First-principles data

Ni on the Si site at the (131) twin boundary in C54 TiSi₂, 1 solute atom per 0.73 nm², axes chosen with a < b < c by GGA-PBEsol (remark: not checked against measurements) → segregation energy from a substitutional site in bulk TiSi2 (negative if bound) (most stable site) -1.20 eV